DFT results

hybrid DFT (HSE06) predicts that a Ga dangling bond with N_3 back-bonding and an added H, near the Al2SiO5-on-GaN(0001) interface (depth 0.8 Å in the GaN, Ga-polar (0001) face against Al2SiO5, interface 1) (remark: one site in one model; a lower structure may be missing; not checked against measurements) has a H binding energy, interstitial reference 5.1 Å into the GaN (positive = bound), EF at the GaN midgap of 0.50 eV and a binding energy (bound if positive) versus interstitial H at a depth of 5.1 Å in GaN, Fermi energy at the CBM of GaN of 2.54 eV.